Simulation summary

r2SCAN + SOC gives orthorhombic Fe3Ir in #71 a magnetocrystalline anisotropy K of 8.01 MJ/m³, an anisotropy energy E_ani of 0.85 meV per magnetic atom, an anisotropy field of 9.2 T, a hardness parameter κ of 1.45, an upper limit of the energy product of 948 kJ/m³ and a magnetic polarization J (spin only) of 2.18 T.
r2SCAN+rVV10 gives P4N4Cl8 (K form) a G of 9.0 GPa, a Young's modulus of elasticity of 21.8 GPa, a transverse contraction ratio of 0.20, a calculated density of 2.30 g/cm³, a bulk modulus B of 12.2 GPa and a universal anisotropy factor A_U of 0.78. In experiments on it, the density is 2.18 g/cm³ (pycnometry).
r²SCAN predicts that orthorhombic Au2Zn3 in #43 has an Au–Zn nearest-neighbor distance of 2.64 Å.
r²SCAN gives orthorhombic LaMgZn10 in #47 a G of 41.8 GPa, a Young's modulus of elasticity of 107 GPa, a transverse contraction ratio of 0.27, a calculated density of 6.67 g/cm³, a bulk modulus B of 78.5 GPa and a universal anisotropy factor A_U of 0.71.
r²SCAN gives MgAu2In2 in Pmmn an interband contribution to ε_2 at 3 eV of 14 and an interband contribution to ε_2 at 5 eV of 3.0.
r2SCAN+U gives orthorhombic Np2ClF6 in #71 a real permittivity ε′ at 633 nm of 3.0 and an imaginary part of the dielectric constant at a wavelength of 633 nm of 0.06.
r²SCAN predicts that Ba2Rh3O9 in I23 has a per-atom electron population of the occupied Ba(5p) states of 5.9, an occupied Ba 5p band centre relative to E_F of -11.27 eV, a per-atom electron population of the occupied Rh(4d) states of 6.8, an occupied Rh 4d band centre relative to E_F of -3.80 eV, a per-atom electron population of the occupied O(2p) states of 4.9 and an occupied O 2p band centre relative to E_F of -3.35 eV.
r²SCAN gives monoclinic Rh2Pd3Pt2 in #12 a local magnetic moment on Rh of 1.23 μ_B and a local magnetic moment on Pt of 0.52 μ_B.